Simulation summary

| crystal | system | method | remark | result |
|---|---|---|---|---|
| clean Mo(110) | bis(ethylcyclopentadienyl)ruthenium adsorbed on a full inhibitor layer of (dimethylamino)trimethylsilane (bound by SiMe3(NMe2) → SiC5H14N* + ½ H2; 2.0 per nm²), 1.54 nm² supercell, gas pressure 10 Pa | transition-state theory on r2SCAN+rVV10 | not checked against measurements; the adsorbed precursor has a lower state, perhaps behind a barrier; with estimated vibrations | log10(equilibrium coverage) of the molecularly adsorbed species at 250 °C, as a fraction of sites and with reactions neglected -7.7 |
| a free-standing (101) film of 10 cation layers cut from tetragonal (P42/nmc) HfO2 | indexed on a 3.6 × 3.6 × 5.2 Å cell, bare | r2SCAN on r2SCAN+rVV10 geometries | not checked against measurements | surface energy per unit area (mean of both faces) 1.31 J/m2; excess energy over the monoclinic bulk crystal (space group P21/c) 330.9 meV per cation; energy of the parent bulk crystal relative to the bulk monoclinic (P21/c) phase 147.5 meV per cation; magnitude of the vacuum potential step across the slab 0.00 eV |
| gas-phase dissociative electron attachment e⁻ + SnCl2(OMe) → SnCl2 + OCH3⁻ | - | ωB97M-V//ωB97X-D3(BJ) | not checked against measurements | thermochemical threshold E_th(0 K) -0.20 eV |
| [11̄00](112̄3) symmetric tilt GB (tilt axis, then GB plane) in hcp Ti | - | PBEsol + Landauer transport | the same calculation in r2SCAN missed its lab check; may depend on the cell's size; its magnetic state is unsure | AR_↑ 8.96 fΩ m²; spin-resolved specific resistance (spin down) 8.95 fΩ m² |
| single tin adatom on suspended monolayer WSe₂ (1H polytype) without defects | at the saddle point for penetration through the sheet | r2SCAN+rVV10 | - | E_def of the sheet 7.67 eV |
| dissociative electron attachment to gas-phase IrOCl₂ yielding Cl⁻ and IrOCl | - | r2SCAN-D4//ωB97X-D3(BJ) | not checked against measurements | thermochemical threshold E_th(0 K) -0.28 eV |
| H₂O* + I* -> HI* + OH* step on the Al-terminated Al₃Ta(110) slab | - | RPBE//rev-vdW-DF2 | a lower minimum lies just before the saddle | E_a relative to separately adsorbed reactants 0.68 eV |
| NiCl₂(101̄4) with one added NiCl₂ unit | reaction Ni* + 2 Cl* → NiCl2(g) at the added Ni atom (originally bonded to 4 Cl), 1.44 nm² supercell | r2SCAN+rVV10 | not checked against measurements | energy cost of releasing the etch product from the surface into the gas phase 1.47 eV |
| Ag_6 cluster on monolayer WSe₂ | minimum-energy piled-up or vertical arrangement | r2SCAN+rVV10 | - | minimum Ag–Ag distance within the cluster 2.69 Å; min. distance to a surface selenium atom 2.73 Å; cluster net charge from Bader analysis 0.25 e; net spin magnetization of the cluster by Hirshfeld partitioning 0.0 μB; adhesion energy relative to the free cluster frozen in its supported geometry (positive = bound) 2.25 eV |
| aqueous reaction of the OH⁻ ion with Sn(OH)₃–OSi(OH)₃ (a molecular model of tin silicate) to cleave the Sn–O linkage | hydrolysis reaction, 3 additional explicit waters, etchant concentration 1 mol/L | ωB97M-V/SMD//B3LYP-D4 | this method missed its lab check; includes the metal's uptake of water; the metal may hold too few waters; forms with a further bridge, which can be much lower, were left out | electronic energy ΔE of the prereaction complex referenced to the free reactants -190.0 kJ mol⁻¹; ΔE_el(separated reactants → product complex) -168.9 kJ mol⁻¹ |
| the gas-phase dissociative ionization e⁻ + SiHBr → SiH + Br⁺ + 2 e⁻ | - | ωB97M-V//ωB97X-D3(BJ) | not checked against measurements | thermochemical threshold E_th(0 K) 15.46 eV |
| S at the Σ3(111)[11̄0] symmetric tilt CTB of fcc Ir | substitutional (Ir replaced), solute loading 3.12 atoms per nm² | r2SCAN + Landauer transport | this method missed its lab check on pure metals' clean boundaries; may not be converged | RA_doped − RA_clean 0.302 fΩ m²; ASR (area-specific resistance) 0.400 fΩ m²; 1 − T̄ (T̄ = mean electron transmission probability) 43.0 %; conductance per area from the Landauer formula 1.075 ×10¹⁵ S/m² |